Calculated properties

monoclinic zirconium oxide (P21/c, no. 14), O vacancy neighboring Ga at the Zr position, charge +2, spin 1/2, on the O site with 3 Zr at a mean 2.09 Å, about C1 symmetry, nucleus: Zr with 7 O at 2.04 to 2.28 Å, 4.7 Å from the atom with the most spin by PBEsol on HSE06 geometries (remark: the isotropic part lacks core polarization) → axial ⁹¹Zr hyperfine coupling b (A∥ = a + 2b) -1.99 MHz